Simulation summary

Q: What does GGA-PBE give for thortveitite-type In2Ge2O7 [C2/m] (+1.8% shear strain between [100] and [010])?
A: The electron band mass is 0.24 m_0.

Task: estimate the r2SCAN meta-GGA result for LaYO3 [C2/m] (-1% biaxial strain in the (001) plane) (remark: doubtful).
Answer: electron band mass 1.37 m_0